First-principles data

crystal & space group & system & measured & theory & remark & result \\
\hline
rhombohedral ordered HgS0.5Te0.5 & R3m & - & - & GGA-PBE & - & average DOS within approximately ±0.2 eV of the Fermi level 0.080 states/eV per atom \\
SrBi3 & - & (111) film, about 12 Å thick, with Tl for the outermost Bi & - & GGA-PBEsol & doubtful & average DOS within approximately ±0.2 eV of the Fermi level 0.362 states/eV per atom \\
orthorhombic PtGe2 & Pnnm & (1 0 0) surface plane, 14.6 Å film & - & BLYP & - & average DOS within approximately ±0.2 eV of the Fermi level 0.449 states/eV per atom \\
tetragonal Co2B & I4/mcm & (1 0 1) surface plane, 8.1 Å film & - & LDA & - & average DOS within approximately ±0.2 eV of the Fermi level 1.276 states/eV per atom; spin polarization near the Fermi level -58.39 %; max. atomic spin moment ms 1.159 μB \\
MnP-type PtGe & Pnma & (100) surface, 11.7 Å film & - & GGA-PBE & - & average DOS within approximately ±0.2 eV of the Fermi level 0.340 states/eV per atom \\
orthorhombic TiNiSi2 & Pmn21 & (1 0 0) surface plane, 5.7 Å film & - & r²SCAN & - & average DOS within approximately ±0.2 eV of the Fermi level 0.689 states/eV per atom \\
RuNi & - & thin (100)-oriented layer, about 8 Å thick ({111} on the underlying cubic axes), with Rh for the outermost Ni & - & revPBE & - & average DOS within approximately ±0.2 eV of the Fermi level 1.421 states/eV per atom \\
hexagonal TaPbSe2 & P-6m2 & - & - & LDA & doubtful & average DOS within approximately ±0.2 eV of the Fermi level 0.364 states/eV per atom \\
trigonal GeSiCSn & P3m1 & - & - & AM05 & - & average DOS within approximately ±0.2 eV of the Fermi level 0.054 states/eV per atom \\
CdSnP2 & P3m1 & - & - & GGA-PBEsol & - & average DOS within approximately ±0.2 eV of the Fermi level 0.165 states/eV per atom; average electron speed at the Fermi level 2.969 10⁵ m/s \\
CuAuSn & - & thin (001)-oriented layer, about 13 Å thick, with In for the outermost Sn & - & WC & doubtful & average DOS within approximately ±0.2 eV of the Fermi level 0.428 states/eV per atom \\
orthorhombic TiNbSi2 & Immm & - & - & vdW-DF2 & - & average DOS within approximately ±0.2 eV of the Fermi level 0.483 states/eV per atom; average electron speed at the Fermi level 5.420 10⁵ m/s \\
hexagonal ReSTe & P63mc & - & - & PBE+D3(BJ) & - & average DOS within approximately ±0.2 eV of the Fermi level 0.765 states/eV per atom; shear modulus (VRH average) 33.79 GPa; isotropic Young's modulus in the Voigt–Reuss–Hill (VRH) scheme 84.96 GPa; elastic constant C11 143.4 GPa; elastic constant C12 27.53 GPa; elastic constant C13 34.84 GPa \\
tetragonal NiAl4 & I4/m & (1 1 0) surface plane, 4.3 Å film & - & GGA-PBEsol & - & average DOS within approximately ±0.2 eV of the Fermi level 0.686 states/eV per atom \\
beta-Sn & I41/amd & - & - & GGA-PBE & - & average DOS within approximately ±0.2 eV of the Fermi level 0.499 states/eV per atom; average electron speed at the Fermi level 12.38 10⁵ m/s \\
delta-TiH2 & Fm-3m & (1 1 0) surface plane, 4.6 Å film & - & WC & - & average DOS within approximately ±0.2 eV of the Fermi level 0.580 states/eV per atom \\
monoclinic ordered Ti0.5Zr0.5Te2 & P2/m & - & - & LDA & doubtful: the k-mesh, or the interpolation on it, may be too coarse & average DOS within approximately ±0.2 eV of the Fermi level 0.388 states/eV per atom \\
hexagonal LaCuGe & P63/mmc & (11-20) surface plane, 8.6 Å film & - & GGA-PBEsol & doubtful & average DOS within approximately ±0.2 eV of the Fermi level 0.478 states/eV per atom \\
trigonal Ge2P2Te & P-3m1 & - & - & r²SCAN+D3(BJ) & - & average DOS within approximately ±0.2 eV of the Fermi level 0.410 states/eV per atom \\
trigonal CaZn2Sb2 & P-3m1 & - & - & LDA & doubtful & average DOS within approximately ±0.2 eV of the Fermi level 0.032 states/eV per atom \\
tetragonal YB4 & P4/mbm & (1 0 0) surface plane, 7.1 Å film & - & GGA-PBE & doubtful & average DOS within approximately ±0.2 eV of the Fermi level 0.198 states/eV per atom \\
NiAs-type PtSn & P63/mmc & - & - & GGA-PBEsol & - & average DOS within approximately ±0.2 eV of the Fermi level 0.367 states/eV per atom; average electron speed at the Fermi level 9.879 10⁵ m/s \\
rhombohedral CoFe & R-3m & - & CoFe (ordered CsCl type, Pm-3m): ordered moment 3.05 μB (for Fe, approximate) & GGA-PBE & - & average DOS within approximately ±0.2 eV of the Fermi level 1.162 states/eV per atom; average electron speed at the Fermi level 2.810 10⁵ m/s; spin polarization near the Fermi level -44.09 %; max. atomic spin moment ms 2.408 μB \\
Mn3Pd2Au & Cmmm & (010) surface, 6.0 Å film & - & GGA-PBE & - & average DOS within approximately ±0.2 eV of the Fermi level 0.585 states/eV per atom; spin polarization near the Fermi level -39.35 %; max. atomic spin moment ms 4.312 μB \\
hexagonal HgSbTe2 & P-6m2 & (11-20) surface plane, 10.3 Å film & - & GGA-PBEsol & doubtful & average DOS within approximately ±0.2 eV of the Fermi level 0.329 states/eV per atom \\
Fe3Ni & Fm-3m & - & - & GGA-PBE & - & average DOS within approximately ±0.2 eV of the Fermi level 1.163 states/eV per atom; average electron speed at the Fermi level 2.147 10⁵ m/s; spin polarization near the Fermi level -62.16 %; max. atomic spin moment ms 2.681 μB \\
LaMgSi & I41md & - & - & LDA & - & average DOS within approximately ±0.2 eV of the Fermi level 0.832 states/eV per atom \\
fluorite-type PtIn2 & - & (1 1 1) surface plane, 14.7 Å film & - & GGA-PBEsol & doubtful & average DOS within approximately ±0.2 eV of the Fermi level 0.387 states/eV per atom \\
tetragonal BaZn2Ga2 & P4/nmm & (1 0 0) surface plane, 6.8 Å film & - & GGA-PBE & - & average DOS within approximately ±0.2 eV of the Fermi level 0.667 states/eV per atom \\
orthorhombic ScZr3Si4 & Imm2 & (1 0 0) surface plane, 9.5 Å film & - & LDA & - & average DOS within approximately ±0.2 eV of the Fermi level 0.709 states/eV per atom \\
B20 NiSi & - & (0 0 1) surface plane, 4.5 Å film & - & r²SCAN & - & average DOS within approximately ±0.2 eV of the Fermi level 0.363 states/eV per atom \\
C40 TaSi2 & - & (0001) surface plane, 8.7 Å film & - & GGA-PBEsol & - & average DOS within approximately ±0.2 eV of the Fermi level 0.730 states/eV per atom \\